compound  space group  method  remark  energy of mixing ΔE_mix (reference states: Al2O3 and Ga2O3, both in space group R-3) [meV per atom]
AlGa3O6  R3  DFT (PBEsol)  doubtful: it includes the strain energy of another functional's geometry  10.01